Computed values

r2SCAN meta-GGA run on Sc7ZrB24O48 (space group P1) finished: B0 = 44 GPa
r2SCANh run on Zn12CrW11O48 (space group C2), no spin finished: calculated band gap = 2.90 eV
r2SCAN+rVV10 run on CsAgS3 (space group C2/c) finished: modulus of rigidity (G) = 9 GPa, elastic modulus (E) = 23 GPa
r2SCAN+rVV10 run on Sr3Ni4As4 (space group Immm) finished: mass per unit volume = 6.50 g/cm^3, energy relative to competing phases = 192 meV atom⁻¹, atomisation energy per atom = 4.08 eV atom⁻¹, D(EF) = 0.46 per eV per atom
r2SCAN meta-GGA run on Zr3Al3N (space group Fd-3m), elements: metals finished: formation energy of the most stable exchange antisite pair = 3.02 eV
r2SCAN+U+rVV10, without spin-orbit coupling, averaged at 300 K, over all directions run on BiCrO3 (space group Pnma) finished: average effective mass of holes = 1.27 mₑ
DFT (PBEsol) run on ScTiN2 (space group R-3m) finished: mass per unit volume = 4.98 g/cm^3, energy relative to competing phases = -6 meV atom⁻¹, D(EF) = 0.32 per eV per atom
r2SCAN meta-GGA run on Y2Co5B4 (space group Fmmm) finished: net spin moment = 0.04 μB/atom